## (010) beta-GaAgO<sub>2</sub> surface, slab thickness = 10.6 Å
PET-MAD-S 1.6 (machine-learned potential) results
surface energy: 1.17 J/m2